{"formula": "CuAu-ordered GaAlN₂", "case": "at 3 GPa", "xc": "PET-OMat-S (machine-learned potential)", "orientation-averaged phonon thermal conductivity at 300 K [W m⁻¹ K⁻¹]": 138.9, "phonon thermal conductivity perpendicular to the c-axis at 300 K [W m⁻¹ K⁻¹]": 154.7, "lattice thermal conductivity κ_L along c at 300 K [W m⁻¹ K⁻¹]": 107.3, "average lattice thermal conductivity of the isotopically pure crystal at 300 K [W m⁻¹ K⁻¹]": 149.2}
{"formula": "GaB2N2P", "sg": "I-4m2", "case": "at 6 GPa", "xc": "PET-OMat-S (machine-learned potential)", "orientation-averaged phonon thermal conductivity at 300 K [W m⁻¹ K⁻¹]": 51.22, "phonon thermal conductivity perpendicular to the c-axis at 300 K [W m⁻¹ K⁻¹]": 59.66, "average lattice thermal conductivity of the isotopically pure crystal at 300 K [W m⁻¹ K⁻¹]": 54.10}
{"formula": "Al₃BP₃As", "sg": "#25", "case": "biaxially strained by -1% in the (001) plane", "xc": "PET-OMat-S (machine-learned potential)", "orientation-averaged phonon thermal conductivity at 300 K [W m⁻¹ K⁻¹]": 31.23, "average lattice thermal conductivity of the isotopically pure crystal at 300 K [W m⁻¹ K⁻¹]": 31.33}
{"formula": "CdI2-type silicon(IV) sulfide", "sg": "#164", "xc": "r²SCAN+D3(BJ)", "orientation-averaged phonon thermal conductivity at 300 K [W m⁻¹ K⁻¹]": 25.63, "phonon thermal conductivity perpendicular to the c-axis at 300 K [W m⁻¹ K⁻¹]": 37.09, "average lattice thermal conductivity of the isotopically pure crystal at 300 K [W m⁻¹ K⁻¹]": 26.01}